Calculated properties

r2SCAN on HSE06 geometries predicts that N on O's site next to interstitial Ga in β-Ga2O3 in C2/m (charge +1, spin 1/2, on the O site with 3 Ga at a mean 1.87 Å, about Cs symmetry, nucleus: Ga with 4 O at 1.85 to 2.14 Å and 1 Ga at 2.52 Å, part of the defect, 2.52 Å from the atom with the most spin) (remark: this charge is never the stable one; the isotropic part lacks core polarization; in a test radical the isotropic part was over 25% off the all-electron value) has an isotropic hyperfine parameter a(⁶⁹Ga) of 1155 MHz and an axial hyperfine coupling constant b of ⁶⁹Ga (with A∥ = a + 2b) of 50.9 MHz.
r2SCAN molecular dynamics predicts that one impact of a neutral 50 eV Ar atom on single-silanol α-cristobalite SiO2(101) (4.9 nm⁻²) dosed with 4.9 nm⁻² HCl (normal incidence, aimed 0.1 Å from the highest Si atom, on a line passing 1.42 Å from Cl 2.3 Å above the top and 0.07 Å from H 0.8 Å above the top, slab at 0 K, depth measured below the host's highest atom, negative above it) (remark: one trajectory, not a mean) has a projectile depth in the 27.3 fs snapshot of -1.93 Å, a projectile depth in the 33.3 fs snapshot of -1.32 Å, a projectile depth in the 79.1 fs snapshot of 0.02 Å, a projectile depth in the 199.3 fs snapshot of -0.76 Å, a projectile depth in the 354.4 fs snapshot of -2.24 Å and a projectile depth in the 501.3 fs snapshot of -4.33 Å.
DD-PBE0 on HSE06 geometries predicts that the complex formed by an arsenic atom occupying a nitrogen lattice site and a phosphorus atom occupying a nitrogen lattice site in wurtzite GaN (charge +1, spin 1/2, about C1 symmetry, nucleus: As with 4 Ga at 2.29 to 2.35 Å, part of the defect and with the most spin) has an arsenic-75 quadrupolar coupling constant C_Q of 163 MHz and a Voronoi spin population of the atom of 0.294 electrons.
RPBE//rev-vdW-DF2 gives the reaction CH3CH2OH* → CH3CH2O* + H* on Rh(111) precovered with 3.0 PF3 per nm² (1.01 nm² cell) (remark: not checked against measurements) a reaction energy E_rxn, non-interacting separate adsorbates of -0.01 eV.
r2SCAN-D4/SMD//B3LYP-D4 predicts that the aqueous reaction of H3PO4 with B(OH)2-OSi(OH)3 (a model cluster for borosilicate glass) that breaks the B–O bond (associative path, 1 extra explicit water, 1 M etchant) (remark: this method missed its lab check) has a ΔG_RC relative to isolated reactants (T = 25 °C) of -1.0 kJ/mol, a free energy of the B–O bond-forming transition state TS1 relative to the isolated reactants at 25 °C of 34.4 kJ/mol, a ΔG of the adduct intermediate with respect to the separate reactants at 25 °C of 29.7 kJ/mol, a free-energy change from the separated reactants to the second transition state (B–O bond scission accompanied by hydrogen transfer) at 25 °C of 39.6 kJ/mol and a product-complex free energy at 25 °C, referenced to the free reactants of 13.5 kJ/mol.
HSE06 on r2SCAN geometries predicts that a Zn atom (neighbours O at 1.92, 1.97, 2.03, 2.10 and 2.37 Å; nearest metal Zn at 3.00 Å; 4.25 Å from the defect) at an O vacancy with two H 3.8 and 4.0 Å away (charge +1; as unbonded H and H on metal; the missing O was bonded to 3 Ga; the metals nearest to the vacant site are Ga at 1.7 Å, Ga at 2.1 Å, Ga at 2.5 Å, Ga at 3.0 Å and Ga at 3.4 Å) in amorphous Ga-Zn oxide (Ga:Zn = 5:1) (remark: a learned potential made the glass; this form is never the stable one in HSE06) has a s-projected atomic spin population (PAW sphere) of 0.001 electrons, a n_p↑ − n_p↓ within the atomic PAW sphere of 0.001 electrons and an atomic d spin population ρ_d within the PAW radius of 0.001 electrons.
r2SCAN predicts that an O atom (neighbours Ga at 1.88 Å (which has 4 O), Zn at 1.93 Å (4 O), Zn at 2.09 Å (4 O), Zn at 2.10 Å (4 O); 1.54 Å from the defect) at an O vacancy (charge +2; the missing O was bonded to 1 Ga and 3 Zn; nearest metals Zn at 1.8 Å, Zn at 2.1 Å, Zn at 2.3 Å, Ga at 2.5 Å and Zn at 3.2 Å) in amorphous oxide of Ga and Zn in the atomic ratio 1:5 (remark: such values missed their lab check; a learned potential made the glass) has a ¹⁷O NMR quadrupolar coupling parameter C_Q of -3.09 MHz and an EFG tensor asymmetry of 0.29.
r2SCAN ΔSCF on r2SCAN+rVV10 geometries gives a surface O atom (bonded to 3 Hf; 4.7 Å below the adsorbate-free surface's top heavy atom; one of 2 alike) beside intact adsorbed AlCl3 on fluorinated monoclinic HfO2(-111), with 18.3 F per nm² (coverage 0.76 per nm²) (remark: its lab check passed, but had no case like this; the surface is metastable, as it has a lower form; a bond of the surface opens) an O 1s BE (vs. E_vac of the adsorbate-free surface, one-point calibration to experiment) of 537.44 eV, an O 1s binding energy shift relative to the substrate peak of -0.40 eV, an initial-state part of BE(O 1s) − BE(substrate O 1s) of -0.28 eV and a final-state contribution to the O 1s core-level shift relative to the substrate peak of -0.12 eV.